Simulation summary

Compound; Case; Method; Remark; Result
TiSi2 thermal ALD (Ti(C6H6)2 → SiHCl3 → H2) on Si-terminated C54-TiSi2(111); doses: 10 Pa for 2 s then 100 Pa for 10 s then 100 Pa for 10 s, with 5 s purges; a mean-field microkinetic model on rev-vdW-DF2 (worse than guessing on published processes); "this model missed its lab check; the model has no sink for the precursor's carbon, so any that stays limits growth; saturation is unsure, as dense layers rebuild the surface; etching, with solid TiC favoured; that may be false, as this functional puts deposition too far uphill; the amount may depend on the film's assumed reach"; "net Si growth per cycle (200 °C) -0.73 atoms/nm²; net Ti growth per cycle (200 °C) -0.36 atoms/nm²"
thermal AB-cycle ALD of WSi2 (A = WO2Cl2, B = SiH2I2) on Si-terminated tetragonal WSi2(112); doses: 10 Pa for 2 s then 100 Pa for 10 s, with 5 s purges; a mean-field microkinetic model on optB88-vdW//rev-vdW-DF2 (worse than guessing on published processes); "this model missed its lab check; some by-products' volatility is assumed; saturation is unsure, as dense layers rebuild the surface; no growth of WSi2, with solid SiO2 favoured; that may be false, as this functional puts deposition too far uphill; not yet steady"; "net Si growth per cycle (100 °C) 0.00 atoms/nm²; net W growth per cycle (100 °C) 0.00 atoms/nm²; net Si growth per cycle (300 °C) 0.096 atoms/nm²; net W growth per cycle (300 °C) 0.048 atoms/nm²"
thermal ALD of TaSi2 on Si-terminated TaSi2(10-12) using TaCl5 and then Si2H6; doses: 10 Pa for 2 s then 100 Pa for 10 s, with 5 s purges; a mean-field microkinetic model on RPBE//rev-vdW-DF2 (worse than guessing on published processes); "this model missed its lab check; some by-products' volatility is assumed; saturation is unsure, as dense layers rebuild the surface; no growth of TaSi2; that may be false, as this functional puts deposition too far uphill"; "net Si growth per cycle (400 °C) 0.015 atoms/nm²; net Ta growth per cycle (400 °C) 0.0076 atoms/nm²"
thermal ALD of TiSi on Si-terminated TiSi(210) (axes b < c < a) from TiBr4, then SiCl4, then H2; doses: 10 Pa for 2 s then 100 Pa for 10 s then 100 Pa for 10 s, with 5 s purges; a mean-field microkinetic model on rev-vdW-DF2 (worse than guessing on published processes); "this model missed its lab check; no growth of TiSi; that may be false, as this functional puts deposition too far uphill"; "net Si growth per cycle (100 °C) 0.00 atoms/nm²; net Ti growth per cycle (100 °C) 0.00 atoms/nm²; net Si growth per cycle (400 °C) 0.042 atoms/nm²; net Ti growth per cycle (400 °C) 0.043 atoms/nm²"